Calculated properties

Within r²SCAN shifted to the HSE06 gap with spin–orbit coupling, Al1 Bi1 O3 (space group I4/mcm, No. 140) is found to have a n(0) of 2.61, an ε∞ of 6.82, an optical constant n at 589 nm of 2.88, a long-wavelength birefringence of 0.020, a 589 nm birefringence of 0.092 and a threshold energy for direct absorption of 1 per micrometer of 2.25 eV.
Within r²SCAN+rVV10 shifted to the HSE06 gap, C15H10BrFO (space group P-1) is found to have a n(0) of 1.90, an ε∞ of 3.62, an optical constant n at 589 nm of 2.02, a long-wavelength birefringence of 0.626, a 589 nm birefringence of 0.821 and a threshold energy for direct absorption of 1 per micrometer of 3.11 eV.
Within r²SCAN+rVV10 shifted to the HSE06 gap, Al1 Cs2 Na1 Sb2 (space group Ibam, No. 72) is found to have a n(0) of 2.68, an ε∞ of 7.17, an optical constant n at 589 nm of 3.33, a long-wavelength birefringence of 0.192, a 589 nm birefringence of 0.488 and a threshold energy for direct absorption of 1 per micrometer of 1.98 eV.
Cs3 F5 Mn1 (space group I4/mcm, No. 140) was studied in r²SCAN+U shifted to the HSE06 gap, where its n(0) equals 1.52, its ε∞ equals 2.30, its optical constant n at 589 nm equals 1.53, its long-wavelength birefringence equals 0.002, its 589 nm birefringence equals 0.003 and its Abbe number Vd equals 72.
Within r²SCAN shifted to the HSE06 gap, Ag5 F8 Sr1 (space group I-4m2, No. 119) is found to have a n(0) of 2.61, an ε∞ of 6.81, an optical constant n at 589 nm of 1.06, a long-wavelength birefringence of 0.985, a 589 nm birefringence of 0.871 and a threshold energy for direct absorption of 1 per micrometer of 1.02 eV.
F2 O1 Ru1 (space group Pca2₁, No. 29) was studied in r²SCAN+rVV10 shifted to the HSE06 gap, where its n(0) equals 2.63, its ε∞ equals 6.90, its optical constant n at 589 nm equals 3.19, its long-wavelength birefringence equals 0.069, its 589 nm birefringence equals 0.272 and its threshold energy for direct absorption of 1 per micrometer equals 2.32 eV.
C14 F8 S4 (space group P2₁/c, No. 14) was studied in r²SCAN+rVV10 shifted to the HSE06 gap, where its n(0) equals 1.91, its ε∞ equals 3.66, its optical constant n at 589 nm equals 1.99, its long-wavelength birefringence equals 0.378, its 589 nm birefringence equals 0.430 and its Abbe number Vd equals 16.
Within r²SCAN shifted to the HSE06 gap, Cs3B3O4(OH)4·2H2O (space group Cmc21) is found to have a n(0) of 1.58, an ε∞ of 2.49, an optical constant n at 589 nm of 1.59, a long-wavelength birefringence of 0.027, a 589 nm birefringence of 0.028 and an Abbe number Vd of 74.
Within r²SCAN+U shifted to the HSE06 gap, perovskite YbCoO₃ is found to have a n(0) of 2.28, an ε∞ of 5.18, an optical constant n at 589 nm of 2.36, a long-wavelength birefringence of 0.027, a 589 nm birefringence of 0.050 and an Abbe number Vd of 17.
Within r²SCAN+rVV10 shifted to the HSE06 gap, C₁₉H₁₆O₃ (space group P-1, No. 2) is found to have a n(0) of 1.91, an ε∞ of 3.67, an optical constant n at 589 nm of 2.10, a long-wavelength birefringence of 0.543, a 589 nm birefringence of 0.823 and a threshold energy for direct absorption of 1 per micrometer of 2.40 eV.
Cr1 S4 Tm2 (space group Pca2₁, No. 29) was studied in r²SCAN shifted to the HSE06 gap, where its n(0) equals 2.82, its ε∞ equals 7.94, its optical constant n at 589 nm equals 2.65, its long-wavelength birefringence equals 0.402, its 589 nm birefringence equals 1.612 and its threshold energy for direct absorption of 1 per micrometer equals 1.44 eV.
Pb1 S6 Sr5 (space group C2/m, No. 12) was studied in r²SCAN+rVV10 shifted to the HSE06 gap, where its n(0) equals 2.24, its ε∞ equals 5.01, its optical constant n at 589 nm equals 2.35, its long-wavelength birefringence equals 0.001, its 589 nm birefringence equals 0.001 and its Abbe number Vd equals 16.
Fr1 Na1 Te1 (space group P4/nmm, No. 129) was studied in r²SCAN shifted to the HSE06 gap with spin–orbit coupling, where its n(0) equals 2.12, its ε∞ equals 4.48, its optical constant n at 589 nm equals 2.29, its long-wavelength birefringence equals 0.010, its 589 nm birefringence equals 0.004 and its threshold energy for direct absorption of 1 per micrometer equals 2.42 eV.
Within r²SCAN shifted to the HSE06 gap, Ag1 Bi5 Nb4 O18 (space group Cm, No. 8) is found to have a n(0) of 2.31, an ε∞ of 5.35, an optical constant n at 589 nm of 2.39, a long-wavelength birefringence of 0.031, a 589 nm birefringence of 0.034 and an Abbe number Vd of 24.
Ca1 Ni3 O14 P4 (space group P2₁/c, No. 14) was studied in r²SCAN+U shifted to the HSE06 gap, where its n(0) equals 1.70, its ε∞ equals 2.91, its optical constant n at 589 nm equals 1.72, its long-wavelength birefringence equals 0.014, its 589 nm birefringence equals 0.015 and its Abbe number Vd equals 66.
Within r²SCAN+U shifted to the HSE06 gap, Li2 Mn1 O8 Ra1 V2 (space group P-3, No. 147) is found to have a n(0) of 2.02, an ε∞ of 4.07, an optical constant n at 589 nm of 2.08, a long-wavelength birefringence of 0.010, a 589 nm birefringence of 0.016 and an Abbe number Vd of 21.
ZnMoO4·H2O (space group C2/c) was studied in r²SCAN shifted to the HSE06 gap, where its n(0) equals 1.87, its ε∞ equals 3.49, its optical constant n at 589 nm equals 1.91, its long-wavelength birefringence equals 0.089, its 589 nm birefringence equals 0.093 and its Abbe number Vd equals 31.
Within r²SCAN shifted to the HSE06 gap, Li2TlBi3S6 (space group C2/m) is found to have a n(0) of 3.21, an ε∞ of 10.3, an optical constant n at 589 nm of 3.79, a long-wavelength birefringence of 0.283, a 589 nm birefringence of 0.485 and a threshold energy for direct absorption of 1 per micrometer of 1.54 eV.
Bi2 Br2 Mg1 Mn1 Se4 (space group C2/m, No. 12) was studied in r²SCAN+rVV10 shifted to the HSE06 gap, where its n(0) equals 2.90, its ε∞ equals 8.40, its optical constant n at 589 nm equals 3.31, its long-wavelength birefringence equals 0.359, its 589 nm birefringence equals 0.550 and its threshold energy for direct absorption of 1 per micrometer equals 2.28 eV.
Fe2SeS3 (space group Pm) was studied in r²SCAN shifted to the HSE06 gap, where its n(0) equals 3.63, its ε∞ equals 13.2, its optical constant n at 589 nm equals 4.26, its long-wavelength birefringence equals 0.366, its 589 nm birefringence equals 0.565 and its threshold energy for direct absorption of 1 per micrometer equals 2.39 eV.
C₂₉H₃₅NO₆ (space group P1, No. 1) was studied in r²SCAN+rVV10 shifted to the HSE06 gap, where its n(0) equals 1.69, its ε∞ equals 2.86, its optical constant n at 589 nm equals 1.73, its long-wavelength birefringence equals 0.137, its 589 nm birefringence equals 0.172 and its Abbe number Vd equals 23.
C₂₆H₃₈N₆Ni (space group C2/m, No. 12) was studied in r²SCAN+rVV10 shifted to the HSE06 gap, where its n(0) equals 1.64, its ε∞ equals 2.70, its optical constant n at 589 nm equals 1.67, its long-wavelength birefringence equals 0.063, its 589 nm birefringence equals 0.069 and its Abbe number Vd equals 40.
C9H19BN4O5 (space group Cc) was studied in r²SCAN+rVV10 shifted to the HSE06 gap, where its n(0) equals 1.61, its ε∞ equals 2.60, its optical constant n at 589 nm equals 1.63, its long-wavelength birefringence equals 0.057, its 589 nm birefringence equals 0.059 and its Abbe number Vd equals 75.
ZnInCl3 (space group Cc) was studied in r²SCAN+rVV10 shifted to the HSE06 gap, where its n(0) equals 1.92, its ε∞ equals 3.69, its optical constant n at 589 nm equals 1.98, its long-wavelength birefringence equals 0.053, its 589 nm birefringence equals 0.057 and its Abbe number Vd equals 20.